NdPtAl2Si (neodymium platinum aluminum silicide) (space group I4mm, no. 107) by DFT-PBE → ρ 7.30 g/cc, energy relative to the most stable decomposition products -39 meV/atom, DOS(E_F) 0.25 per eV per atom
PbZn4HfO8 (lead zinc hafnium oxide) (space group C2/m, no. 12) by DFT-r2SCAN → ρ 7.66 g/cc, atomization energy per atom 4.58 eV atom⁻¹
TlGeI3 (space group Pnma, no. 62) by r²SCAN+rVV10 → ρ 6.09 g/cc, energy relative to the most stable decomposition products -3 meV/atom, atomization energy per atom 2.64 eV atom⁻¹
Ta-Ni-Ir-Pt compound Ta6Ni7Ir2Pt5 (space group C2/m, no. 12) by DFT-r2SCAN → ρ 16.74 g/cc, atomization energy per atom 6.69 eV atom⁻¹, DOS(E_F) 0.42 per eV per atom
Li2NiPtO4 (lithium nickel platinum oxide) (space group P2/m, no. 10) by r²SCAN+U → ρ 7.37 g/cc, energy relative to the most stable decomposition products 25 meV/atom
RbCuF4 (rubidium copper fluoride) (space group P4/mbm, no. 127) by DFT-r2SCAN → ρ 4.33 g/cc, atomization energy per atom 3.56 eV atom⁻¹
Sr-Mg-Cu compound SrMgCu (space group Pnma, no. 62) by DFT-r2SCAN → ρ 3.79 g/cc, energy relative to the most stable decomposition products 58 meV/atom, atomization energy per atom 2.51 eV atom⁻¹, DOS(E_F) 0.62 per eV per atom
Na2ZnCoO4 (sodium zinc cobalt oxide) (space group Pc, no. 7) by DFT-r2SCAN → ρ 3.63 g/cc, atomization energy per atom 3.95 eV atom⁻¹
IrAsS (space group Pca21, no. 29) by DFT-r2SCAN → ρ 10.13 g/cc, energy relative to the most stable decomposition products -167 meV/atom, atomization energy per atom 5.02 eV atom⁻¹ [experimental value: IrAsS (pyrite type, Pa-3): density 10.23 g/cm³ (298 K, X-ray density)]
LaNbO4 (space group I41/a) by DFT-PBEsol → ρ 5.93 g/cc [experimental value: LaNbO4 (monoclinic, C2/c): density 5.906 g/cm³ (powder, X-ray density, XRD unit cell)]
Hf-V-Co-Al compound HfVCoAl (space group F-43m, no. 216) by DFT-PBE → ρ 8.68 g/cc, energy relative to the most stable decomposition products 147 meV/atom, atomization energy per atom 5.33 eV atom⁻¹
Rb2MoCl4 (space group I4/mmm) by r²SCAN+rVV10 → ρ 3.12 g/cc, energy relative to the most stable decomposition products 20 meV/atom, atomization energy per atom 3.65 eV atom⁻¹